First-principles data

BLYP run on trigonal SrBiAsO₆ [P312] finished: highest zone-centre vibration of the computed cell = 594.8 cm⁻¹, energy of mixing from SrBi2O6 and SrAs2O6 in the P-31m structure = 25.22 meV/atom
rVV10 run on MoOBr4 [P1] finished: highest zone-centre vibration of the computed cell = 893.7 cm⁻¹
DFT-r2SCAN run on KBrF2 [C2/m] finished: highest zone-centre vibration of the computed cell = 459.8 cm⁻¹
DFT-HSE06 run on orthorhombic Al₂GaBAs₄ [Pmm2] finished: highest zone-centre vibration of the computed cell = 600.8 cm⁻¹